First-principles data

monoclinic C4H9N7 in P21/m
functional: r2SCAN+rVV10
calculated Eg^dir: 5.42 eV

tetragonal TaMn4Pt15 in P4/mmm
functional: r2SCAN
Drude plasma energy ħΩ_p: 3.82 eV
RMS Fermi velocity: 3.58 ×10⁵ m/s
λ × ρ0: 14.0 ×10⁻¹⁶ Ω m²
smallest principal plasma frequency: 3.29 eV
maximum Drude plasma frequency: 4.06 eV
best-axis ρλ: 12.5 ×10⁻¹⁶ Ω m²

BaIrB in Cmce
functional: r2SCAN
g(EF): 0.34 per eV per atom

tetragonal Mn2FeNiN in P4/mmm
functional: r2SCAN
imaginary part of the interband dielectric function at 0.5 eV: 25
imaginary part of the interband dielectric function at 0.75 eV: 28
imaginary part of the interband dielectric function at 1 eV: 26
imaginary part of the interband dielectric function at 1.25 eV: 20
imaginary part of the interband dielectric function at 1.5 eV: 15
imaginary part of the interband dielectric function at 2 eV: 18

rhombohedral La2FeSnO6 in R-3
functional: HSE06
calculated Eg^dir: 3.12 eV
calculated E_gap with SO coupling: 3.02 eV

hexagonal IrZnIn2 in P63/mmc
functional: r2SCAN
ratio of absorption cross-section to particle volume for a small sphere suspended in water at wavelengths of 400 to 700 nm: 13 μm²/μm³
ratio of absorption cross-section to particle volume for a small sphere suspended in water at wavelengths of 700 to 1350 nm: 7.0 μm²/μm³

tetragonal FrAuBr2Cl in I4/mmm
functional: r2SCAN+rVV10
E_hull: 0.0 meV/atom
crystal density: 6.28 g cm⁻³
formation energy with SOC: -1.105 eV per atom

hexagonal Y3N2S in P63/mmc
functional: r2SCAN
mean net atomic charge of Y from Bader analysis: 1.84 e
mean net atomic charge of N from Bader analysis: -2.03 e
mean net atomic charge of S from Bader analysis: -1.47 e